DFT-LDA gives B2 PbSe (remark: doubtful) a density of states within about 0.2 eV of the Fermi energy of 0.439 states/eV per atom.